the reaction AlH(CH3)2* → AlH(CH3)* + CH3* on Al/Cu-terminated θ-CuAl2(101) was studied in harmonic transition-state theory on r2SCAN+rVV10//rev-vdW-DF2 (remark: the same calculation in rev-vdW-DF2 missed its lab check on barriers; it probably has a faster way to split), where its decadic logarithm of the forward rate coefficient in s⁻¹ at 200 °C equals 10.3, its decadic logarithm of the forward rate coefficient in s⁻¹ at 300 °C equals 10.6, its decadic logarithm of the forward rate coefficient in s⁻¹ at 400 °C equals 10.8, its log10 kb (s⁻¹ per site, unit coverages) at 300 °C equals 9.7 and its log10 γ at 300 °C, γ = reaction probability per gas-surface collision equals 0.0.
Within harmonic transition-state theory on rev-vdW-DF2, the reaction WH2Cp2* → WH2(cyclo[CCHCHCHCH])(Cp)* + H* on W(110) (remark: this method missed its lab check on barriers; an adsorbate's ring lies on the surface, and has nearly left its metal; it probably has a faster way to split) is found to have a decadic logarithm of the forward rate coefficient in s⁻¹ at 200 °C of 6.8, a decadic logarithm of the forward rate coefficient in s⁻¹ at 300 °C of 8.0, a decadic logarithm of the forward rate coefficient in s⁻¹ at 400 °C of 8.8 and a log10 kb (s⁻¹ per site, unit coverages) at 300 °C of 0.1.
the reaction HCOOH* → HCO* + OH* on Ru(0001) precovered with 5.9 CH3 per nm² (1.02 nm² cell) was studied in harmonic transition-state theory on r2SCAN+rVV10//rev-vdW-DF2 (remark: the same calculation in rev-vdW-DF2 missed its lab check on clean surfaces' barriers), where its decadic logarithm of the forward rate coefficient in s⁻¹ at 200 °C equals 9.5, its decadic logarithm of the forward rate coefficient in s⁻¹ at 300 °C equals 10.0 and its decadic logarithm of the forward rate coefficient in s⁻¹ at 400 °C equals 10.3.
the reaction Ni(EtCp)2* → Ni(EtCp)* + (EtCp)* on Al-terminated Ni2Al3(10-11) was studied in harmonic transition-state theory on RPBE//rev-vdW-DF2 (remark: DFT didn't follow the whole path; the saddle is mainly another motion than the bond's breaking), where its decadic logarithm of the forward rate coefficient in s⁻¹ at 200 °C equals 2.2, its decadic logarithm of the forward rate coefficient in s⁻¹ at 300 °C equals 4.2, its decadic logarithm of the forward rate coefficient in s⁻¹ at 400 °C equals 5.6, its log10 kb (s⁻¹ per site, unit coverages) at 300 °C equals -20.2 and its log10 γ at 300 °C, γ = reaction probability per gas-surface collision equals -10.2.
the elementary step CH2CO* + * → CH2C* + O* on Rh(100) was studied in harmonic transition-state theory on optB88-vdW//rev-vdW-DF2 (remark: the same calculation in rev-vdW-DF2 missed its lab check on barriers), where its decadic logarithm of the forward rate coefficient in s⁻¹ at 200 °C equals 1.3, its decadic logarithm of the forward rate coefficient in s⁻¹ at 300 °C equals 3.4, its decadic logarithm of the forward rate coefficient in s⁻¹ at 400 °C equals 4.9, its log10 kb (s⁻¹ per site, unit coverages) at 300 °C equals 3.0 and its log10 γ at 300 °C, γ = reaction probability per gas-surface collision equals 0.0.
Within harmonic transition-state theory on rev-vdW-DF2, SiH4* dissociation into SiH3* + H* on the Mo(321) surface at an acac coverage of 1.8 nm⁻² (1.67 nm² cell, acac: acetylacetonate) (remark: this method missed its lab check on clean surfaces' barriers; an adsorbed state may be short-lived; it may split as it lands; the layer has a lower arrangement that the search missed) is found to have a decadic logarithm of the forward rate coefficient in s⁻¹ at 200 °C of 12.5, a decadic logarithm of the forward rate coefficient in s⁻¹ at 300 °C of 12.6 and a decadic logarithm of the forward rate coefficient in s⁻¹ at 400 °C of 12.7.
Within harmonic transition-state theory on RPBE//rev-vdW-DF2, the reaction Ir(acac)(CO)2* + O* → Ir(CO)2* + CH3C(O)2CHC(CH3)O* on Ir(111) precovered with 7.4 O per nm² (1.61 nm² cell, acac: acetylacetonate) (remark: the barrier may be far too high, as the path may not begin at the reactant's lowest pose; the barrier may be too low, as DFT didn't follow the whole path; DFT didn't follow the whole path; may be too fast, as any rise to the separated fragments isn't counted) is found to have a log10 of the forward rate coefficient in s⁻¹ per surface site at 200 °C, for unit coverages of the reactants of -20.3, a log10 of the forward rate coefficient in s⁻¹ per surface site at 300 °C, for unit coverages of the reactants of -14.6 and a log10 of the forward rate coefficient in s⁻¹ per surface site at 400 °C, for unit coverages of the reactants of -10.6.
Within harmonic transition-state theory on RPBE//rev-vdW-DF2, RuO4* → RuO3* + O* on CsCl-type RuSi(110), Ru/Si termination, 4.1 N(CH3)2 per nm² precoverage (0.97 nm² of surface per periodic cell) (remark: the surface itself rearranges; the layer rearranges into a higher form than its reference, and a lower one may exist; an adsorbed state may be short-lived; only an estimate, as no saddle converged; may be too fast, as any rise to the separated fragments isn't counted) is found to have a decadic logarithm of the forward rate coefficient in s⁻¹ at 200 °C of 0.9, a decadic logarithm of the forward rate coefficient in s⁻¹ at 300 °C of 3.1 and a decadic logarithm of the forward rate coefficient in s⁻¹ at 400 °C of 4.6.